Computed values

Compound; Symmetry; System; Theory; Remark; E_bind for (V_As–H_i)′ formed from V_As^× + H_i′ (positive = bound) [eV]
cubic BAs; No. 216; H interstitial next to an As vacancy; hybrid DFT (HSE06); "v_As–H_i(-1) can rearrange into a lower defect; v_As–H_i can rearrange into a lower defect; v_As(0) can rearrange into a lower defect"; 3.87